Calculated properties

| compound | case | functional | remark | mean harmonic wavenumber weighted by IR intensity [cm-1] |
|---|---|---|---|---|
| SiO2(101) (α-cristobalite, 4.9 single silanols/nm²) | band of the Si-O stretch of OH bonded to Si (mixed with the bend of OH bonded to Si; motion of the slab's own bonds; the lower in wavenumber of 2 such; 2 modes per cell) at the reacting site before the step B-O-H* + HfCl4 → B-O-HfCl3* + HCl (earlier: BCl3 binds at O-H and loses Cl as HCl, then H2O replaces the grafted group's Cl with OH, releasing HCl (twice)), cell area 1.6 nm² | rev-vdW-DF2 | such values missed their lab check in r2SCAN+rVV10 | 883 |